Computed values

| formula | space group | case | theory | remark | result |
|---|---|---|---|---|---|
| h-BN | P6_3/mmc, hexagonal | Sb dopant on a B site (Sb_B) | HSE06 hybrid DFT | the host's gap may be too narrow | charge-state transition level (+2/+1) referenced to the VBM 0.39 eV; charge-state transition level (+2/+1) under the CBM 5.12 eV; charge-state transition level (+1/0) referenced to the VBM 0.70 eV; charge-state transition level (+1/0) under the CBM 4.82 eV; charge-state transition level (0/-2) referenced to the VBM 4.94 eV; charge-state transition level (0/-2) under the CBM 0.58 eV |
| a-Si3N4 slab terminated by NH2 (4.3 nm⁻²) and NH (4.3 nm⁻²) | - | reaction N-H* + Hf(NEtMe)4 → N-Hf(NEtMe)3* + HNEtMe (Hf(NEtMe)4 = tetrakis(ethylmethylamido)hafnium) at a full inhibitor layer of acetic acid (bound by AcOH + NH2* → C2H3O2* + NH3; 4.3 per nm²), 10 Pa gas pressure, 1.16 nm² cell | transition-state theory on r²SCAN+rVV10 | not checked against measurements; crowded by its periodic images; its edge-sharing tetrahedra may be unusually reactive; one patch of a glass that a learned potential made; the slab has a lower form; with estimated vibrations | Arrhenius activation energy Ea with the adsorbed state as initial state, T = 250 °C 1.93 eV; log10 of the pre-exponential factor for the reaction from the adsorbed state in s⁻¹ at 250 °C 9.9; log10 of the first-order rate constant for reaction of the adsorbed species, in s⁻¹, at 250 °C -8.8 |
| TiCl4 on unpassivated, bare Ir(111) | - | coverage 0.98 × 10¹⁴ cm⁻², molecular state | r²SCAN+rVV10 | - | net QTAIM charge of the adsorbate -0.19 e; change in work function on adsorption (ΔΦ) 0.06 eV |
| H/Si(001)-(2×1) (fully covered apart from the reacting sites) | - | band of the Si-Cl stretch of Cl bonded to Si (2 modes per cell) at the reacting site after the step SiH2Cl2(g) → SiH2Cl* + Cl* (at the two atoms of one dimer (bare Si and bare Ge)), cell covering 2.4 square nanometres | DFT (PBEsol) | the product may have lower forms | harmonic freq. (intensity-weighted avg.) 533 1/cm |